hybrid DFT (HSE06) predicts that a V_O–N complex near the m-HfO₂(001)/a-SiO₂ interface (m-HfO₂ side of interface 1, defect-interface separation 1.5 Å) (remark: one site in one model; a metastable level; the defect moves or rebonds away from this site; includes a wider rearrangement of the stack; this method missed its lab check) has a transition level above valence band of monoclinic HfO2 (+4/+3) of 0.42 eV.